DFT results

With ωB97M-V//r2SCAN+rVV10, we obtain for the reaction Al* + F* + H2O(g) → Al(OH)* + HF(g) at the added Al atom (originally bonded to 5 F) on α-AlF₃(011̄2) with a single AlF₃ ad-unit (lateral cell area of 1.92 nm²) (remark: not checked against measurements) a ΔE_uptake of the ligand of 0.04 eV.

Calculations on the reaction Zr(OCH3)3* + CH3OH(g) → Zr(OCH3)4* + H* (on O) at a top Zr atom (originally bonded to 6 O) on uncovered monoclinic ZrO₂ (1̄11) (lateral cell area of 1.33 nm²) with ωB97M-V//r2SCAN+rVV10 (remark: not checked against measurements; a state may be metastable) yield a ΔE_uptake of the ligand of -0.86 eV.

Calculations on the reaction Al* + N2H4(g) → Al(N2H4)* at a top Al atom (originally bonded to 3 F and 3 O) on F-terminated α-Al₂O₃(0001) (10.2 F/nm²) (rebuilt surface geometry, in-plane cell area 1.37 nm²) with RPBE//r2SCAN+rVV10 (remark: not checked against measurements; the surface has many rebuilt forms, and lower ones may exist) yield a ΔE_uptake of the ligand of -1.72 eV.

Calculations on the reaction ZrBr* + F* + HBr(g) → ZrBr2* + HF(g) at a top Zr atom (originally bonded to 6 F) on ZrF₄ in amorphous form (lateral cell area of 1.39 nm²) with rev-vdW-DF2//r2SCAN+rVV10 (remark: not checked against measurements; one site of one small amorphous model) yield a ΔE_uptake of the ligand of 0.63 eV.

Calculations on the reaction Ti* + NH3(g) → Ti(NH3)* at a top Ti atom (originally bonded to 4 O and 2 F) on fluorinated anatase TiO₂(101) carrying 10.3 F/nm² (lateral cell area of 1.16 nm²) with RPBE//r2SCAN+rVV10 (remark: not checked against measurements) yield a ΔE_uptake of the ligand of -0.10 eV.